First-principles data

Calculations on a neutral Ge vacancy in Sn2GeSi (space group Ama2) (32-atom cell, from the pure elements) with hybrid DFT (HSE06) (remark: doubtful: it includes the strain energy of another functional's geometry) yield an E_f of 0.60 eV. With DFT (r2SCAN), we obtain for a neutral vacancy on the Cu sublattice (V_Cu) in La2Ir2Cu (space group C2/m, monoclinic) (pure-element reservoirs, 30-atom supercell) an E_f of 1.01 eV. Calculations on a neutral B interstitial in Co8Ge3Si5 (space group R3) (64-atom cell, from the pure elements) with MACE-MPA-0 (machine-learned potential) yield an E_f of 2.33 eV. Calculations on a neutral Sb vacancy (site 1 of 3) in Sb3AsTe3 (space group C2/m) (42-atom cell, from the pure elements) with PET-OMAD-S (machine-learned potential) (remark: doubtful: it includes the strain energy of another functional's geometry) yield an E_f of 1.05 eV. With PET-OMat-S (machine-learned potential), we obtain for neutral interstitial Hf (Hf_i) in ScHfCu (space group I4mm, tetragonal) (pure-element reservoirs, 27-atom supercell) an E_f of 2.94 eV. Calculations on a neutral Sn vacancy in Rh5Sn (space group Cmmm) (36-atom cell, Rh-rich) with hybrid DFT (HSE06) (remark: doubtful: it includes the strain energy of another functional's geometry) yield an E_f of 2.74 eV. Calculations on a neutral Fe antisite on the Al site (Fe_Al) in FeAlO4 (space group I4_1md, tetragonal) (pure-element reservoirs, 36-atom supercell) with r²SCAN-L (remark: not the ground state; doubtful: it includes the strain energy of another functional's geometry) yield an E_f of 3.73 eV. Calculations on a neutral vacancy on the S sublattice (V_S) (site 2 of 2) in Pb6S2SeTe3 (space group C2, monoclinic) (pure-element reservoirs, 36-atom supercell) with DFT (LDA) (remark: doubtful: it includes the strain energy of another functional's geometry) yield an E_f of 2.40 eV. Calculations on a neutral vacancy on the Ru sublattice (V_Ru) (next to 4 Pt and 8 Ru) in Ru5Pt3 (space group Cmm2, orthorhombic) (supercell of 32 atoms, under ruthenium-rich conditions) with DFT-PBEsol yield an E_f of 1.67 eV. With DFT (r2SCAN), we obtain for a neutral vacancy on the La sublattice (V_La) (site 1 of 3) in Ca3La5 (space group P4/mmm, tetragonal) (supercell of 32 atoms, under lanthanum-rich conditions) an E_f of 1.18 eV. With MS1, we obtain for a neutral Pb antisite on the Se site (Pb_Se) (site 6 of 6) in MgPb3Sn2Se6 (space group P3m1, trigonal) (pure-element reservoirs, 36-atom supercell) (remark: doubtful: it includes the strain energy of another functional's geometry) an E_f of 3.16 eV. Calculations on a neutral vacancy on the Ga sublattice (V_Ga) (5-fold site) in LaZnGa3 (space group P-1, triclinic) (pure-element reservoirs, 30-atom supercell) with DFT-PBEsol yield an E_f of 1.11 eV. With DFT-PBEsol, we obtain for a neutral vacancy on the Te sublattice (V_Te) (next to 1 Cd, 2 Hg and 1 Zn) in CdHg3Zn4Te8 (space group Pmm2, orthorhombic) (pure-element reservoirs, 32-atom supercell) an E_f of 1.93 eV. With DFT-PBEsol, we obtain for a neutral vacancy on the Ta sublattice (v_Ta) (site 1 of 5) in Ta5VC3 (space group P3m1, trigonal) (pure-element reservoirs, 36-atom supercell) an E_f of 5.39 eV. Calculations on a neutral H interstitial (H_i) in Zr6CoSe2 (space group P31m, trigonal) (pure-element reservoirs, 27-atom supercell) with DFT (r2SCAN) yield an E_f of -0.34 eV. Calculations on a neutral vacancy on the Sn sublattice (V_Sn) in YAlSn2 (space group P4/mmm, tetragonal) (pure-element reservoirs, 32-atom supercell) with hybrid DFT (HSE06) (remark: doubtful: it includes the strain energy of another functional's geometry) yield an E_f of 0.73 eV. With SevenNet-0 (machine-learned potential), we obtain for a neutral H interstitial in La2Au6Al (space group P-3m1) (27-atom cell, from the pure elements) an E_f of 1.14 eV. Calculations on a neutral vacancy on the Mo sublattice (V_Mo) (site 2 of 3) in Mo4NiCuAl10 (space group Pmmm, orthorhombic) (pure-element reservoirs, 32-atom supercell) with DFT-PBEsol yield an E_f of 1.93 eV. Calculations on a neutral H interstitial in Ca2Ir2GaSi (space group P4mm) (24-atom cell, from the pure elements) with DFT (r2SCAN) yield an E_f of -0.42 eV. Calculations on a neutral Cr antisite on the B site (Cr_B) (site 2 of 3) in CrB2 (space group P6_3/mmc, hexagonal) (supercell of 48 atoms, under chromium-rich conditions) with DFT-PBEsol yield an E_f of 5.18 eV. Calculations on a neutral Te antisite on the Sb site (Te_Sb) in Ge4Sb2Te7 (space group R-3m, rhombohedral) (pure-element reservoirs, 52-atom supercell) with DFT (LDA) yield an E_f of 0.87 eV. With DFT (LDA), we obtain for a neutral S antisite on the W site (S_W) in WMoS4 (space group P-6m2, hexagonal) (pure-element reservoirs, 24-atom supercell) (remark: doubtful: it includes the strain energy of another functional's geometry) an E_f of 5.49 eV. With DFT (LDA), we obtain for a neutral B interstitial (B_i) in Sr5Al5Sn (space group P-6m2, hexagonal) (pure-element reservoirs, 44-atom supercell) (remark: doubtful: it includes the strain energy of another functional's geometry) an E_f of 1.60 eV. With DFT (r2SCAN), we obtain for a neutral vacancy on the Te sublattice (V_Te) (4-fold site) in Cu2ZrSTe2 (space group P-1, triclinic) (pure-element reservoirs, 24-atom supercell) an E_f of 3.38 eV.